extra H atom at an interstitial site near the amorphous Al<sub>2</sub>O<sub>3</sub>/amorphous Si<sub>3</sub>N<sub>4</sub> interface, site in a-Si<sub>3</sub>N<sub>4</sub> at 3.8 Å from interface no. 2, bound to 1 N in the +1 state and to 1 Si in the -1 state / HSE06 (remark: one site in one model; shallow levels aren't counted; its depth differs with its charge) / equilibrium trap charge state with E<sub>F</sub> at E<sub>v</sub> of a-Si<sub>3</sub>N<sub>4</sub>: 1 e / charge state of lowest formation energy at the conduction band minimum of amorphous Si<sub>3</sub>N<sub>4</sub>: -1 e